{"compound": "hexagonal FePt3", "space_group": "P63/mmc", "system": "neutral vacant Fe site (VFe), calculated in a cell of 24 atoms", "method": "r2SCAN+rVV10", "N(E) within ~0.4 eV of EF [states/eV per atom]": 0.778, "spin polarisation near the Fermi level [%]": -1.51, "total spin moment ms of the cell [μ_B]": 24.06, "largest on-site spin moment [μ_B]": 3.528}
{"compound": "rhombohedral LiTl2TiCl6", "space_group": "R-3", "system": "Pb-for-Tl substitution (PbTl), site fraction 1/8", "method": "OFR2", "N(E) within ~0.4 eV of EF [states/eV per atom]": 0.294, "spin polarisation near the Fermi level [%]": 98.48, "total spin moment ms of the cell [μ_B]": 5.001, "largest on-site spin moment [μ_B]": 1.095}
{"compound": "tetragonal HfTi5N6", "space_group": "P4/mmm", "system": "neutral Hf on the Ti site (HfTi) (site 2 of 3), calculated in a cell of 48 atoms", "method": "DFT (PBEsol)", "N(E) within ~0.4 eV of EF [states/eV per atom]": 0.400}
{"compound": "monoclinic ordered Hf0.5Ti0.5MoN", "space_group": "Pm", "method": "optB88-vdW", "N(E) within ~0.4 eV of EF [states/eV per atom]": 0.474}
{"compound": "rhombohedral Y2Ir3Ga", "space_group": "R-3m", "method": "DFT (PBEsol)", "N(E) within ~0.4 eV of EF [states/eV per atom]": 0.649}
{"compound": "monoclinic MgNiSi3", "space_group": "C2/m", "system": "Co-for-Ni substitution (CoNi), site fraction 1/10", "method": "HSE06 hybrid DFT", "N(E) within ~0.4 eV of EF [states/eV per atom]": 0.199}
{"compound": "monoclinic Ti3Bi", "space_group": "C2", "system": "neutral vacant Ti site (VTi) (8-fold site), calculated in a cell of 32 atoms", "method": "r2SCAN meta-GGA", "N(E) within ~0.4 eV of EF [states/eV per atom]": 1.018}
{"compound": "monoclinic Sc6As3SeS2", "space_group": "C2/m", "system": "neutral vacant Sc site (VSc) (next to 3 As and 3 S), calculated in a cell of 36 atoms", "method": "r2SCAN+SOC", "N(E) within ~0.4 eV of EF [states/eV per atom]": 0.316}
{"compound": "orthorhombic Ni4Zn3Ga", "space_group": "Pmma", "system": "neutral vacant Ga site (VGa), calculated in a cell of 32 atoms", "method": "DFT (PBEsol)", "N(E) within ~0.4 eV of EF [states/eV per atom]": 0.467}
{"compound": "V7Pd", "space_group": "I4/mmm", "method": "HSE06 hybrid DFT", "N(E) within ~0.4 eV of EF [states/eV per atom]": 0.659}
{"compound": "tetragonal TaCuZn2", "space_group": "P4mm", "system": "Li-for-Zn substitution (LiZn) (next to 4 Ta and 8 Zn), site fraction 1/16", "method": "HSE12", "N(E) within ~0.4 eV of EF [states/eV per atom]": 0.314}
{"compound": "orthorhombic TiCoAs", "space_group": "Pnma", "method": "HSEsol", "N(E) within ~0.4 eV of EF [states/eV per atom]": 0.252}
{"compound": "BaScB2O6", "space_group": "R-3", "system": "Ge substituting for B, 1 in 8", "method": "r2SCAN meta-GGA", "N(E) within ~0.4 eV of EF [states/eV per atom]": 0.401}
{"compound": "NbIrCo2", "space_group": "P4/mmm", "system": "Ni substituting for Co, 1 in 16", "method": "HSE06 hybrid DFT", "N(E) within ~0.4 eV of EF [states/eV per atom]": 0.351}
{"compound": "cubic HfNi4Au", "space_group": "F-43m", "method": "r2SCAN+rVV10", "N(E) within ~0.4 eV of EF [states/eV per atom]": 0.664}
{"compound": "TiPtAl", "space_group": "P63/mmc", "system": "neutral Al-on-Ti antisite, 36-atom cell", "method": "HSEsol", "N(E) within ~0.4 eV of EF [states/eV per atom]": 0.474}
{"compound": "trigonal In3As2Sb", "space_group": "P-3m1", "method": "DFT-LDA", "N(E) within ~0.4 eV of EF [states/eV per atom]": 0.485}
{"compound": "KOsOCl4", "system": "nanosheet", "method": "r2SCAN meta-GGA", "N(E) within ~0.4 eV of EF [states/eV per atom]": 0.471, "spin polarisation near the Fermi level [%]": -42.36, "largest on-site spin moment [μ_B]": 0.302}
{"compound": "rhombohedral Hf4Zr2C5", "space_group": "R-3m", "method": "r2SCAN meta-GGA", "N(E) within ~0.4 eV of EF [states/eV per atom]": 0.359}
{"compound": "cubic Sc6Al2O", "space_group": "Fm-3m", "system": "N-for-O substitution (NO), site fraction 1/4", "method": "r2SCAN+rVV10", "N(E) within ~0.4 eV of EF [states/eV per atom]": 0.921}
{"compound": "trigonal platinum ditelluride", "space_group": "P-3m1", "method": "HSE06 hybrid DFT", "N(E) within ~0.4 eV of EF [states/eV per atom]": 0.300}
{"compound": "orthorhombic TiPd martensite", "system": "Nb-for-Ti substitution (NbTi), site fraction 1/16", "method": "r2SCAN meta-GGA", "N(E) within ~0.4 eV of EF [states/eV per atom]": 1.050}
{"compound": "trigonal Sc3Pt2Sn3", "space_group": "P31m", "method": "DFT (PBEsol)", "N(E) within ~0.4 eV of EF [states/eV per atom]": 0.454}
{"compound": "Sr2Au5Al5", "space_group": "Pmmm", "system": "Ga substituting for Al (next to 3 Al and 5 Au), 1 in 10", "method": "TPSS", "N(E) within ~0.4 eV of EF [states/eV per atom]": 0.374}
{"compound": "trigonal ordered NbSnS3.5Se0.5", "space_group": "P3m1", "method": "r2SCAN+D3(BJ)", "N(E) within ~0.4 eV of EF [states/eV per atom]": 0.326}
{"compound": "rhombohedral Pd2Te3", "space_group": "R-3c", "method": "HSE12s", "N(E) within ~0.4 eV of EF [states/eV per atom]": 0.446}
{"compound": "tetragonal BaNb4O6", "space_group": "P4/mmm", "system": "Pb-for-Nb substitution (PbNb) (5-fold site), with 25% lead", "method": "r2SCAN-L", "N(E) within ~0.4 eV of EF [states/eV per atom]": 0.153}
{"compound": "tetragonal TaPt4Zn3", "space_group": "P4/mmm", "system": "neutral Pt on the Zn site (PtZn) (site 2 of 2), calculated in a cell of 32 atoms", "method": "r2SCAN+SOC", "N(E) within ~0.4 eV of EF [states/eV per atom]": 0.366}
{"compound": "cubic Nb6PtGe", "space_group": "Pm-3", "system": "neutral vacant Pt site (VPt), calculated in a cell of 32 atoms", "method": "r2SCAN+SOC", "N(E) within ~0.4 eV of EF [states/eV per atom]": 1.090}
{"compound": "orthorhombic ordered TaW0.25Mo0.75", "space_group": "Pmmm", "system": "neutral vacant Mo site (VMo) (site 1 of 2), calculated in a cell of 32 atoms", "method": "HSE06 hybrid DFT", "N(E) within ~0.4 eV of EF [states/eV per atom]": 0.701}
{"compound": "tetragonal Ba122", "space_group": "I4/mmm", "system": "Ca-for-Ba substitution (CaBa), site fraction 1/5", "method": "SCAN", "N(E) within ~0.4 eV of EF [states/eV per atom]": 0.752}
{"compound": "monoclinic Sn2Si5C", "space_group": "Pm", "system": "As-for-C substitution (AsC), site fraction 1/4", "method": "r2SCAN meta-GGA", "N(E) within ~0.4 eV of EF [states/eV per atom]": 0.177}